At the DFT (r2SCAN) level, Ti substituting for Co at the Σ9 (221)[1-10] symmetric tilt grain boundary in fluorite CoSi2 (2.36 solute atoms per nm²) (remark: the solute changed the boundary's structure) shows a minimum Ti-Si distance of 2.55 Å, a minimum Ti-Co distance of 2.76 Å, a net atomic charge of the Ti solute from Bader analysis of 1.36 e and a solute-induced expansion normal to the boundary (relative to the clean boundary) of -0.11 Å.